DFT results

Within DFT-HSE06, tetragonal V3Si2 (P4/mbm, no. 127) is found to have a theoretical band-gap energy of 0.00 eV.

CsLaSSe (R3m) was studied in DFT-PBEsol, where its static k value equals 13.1.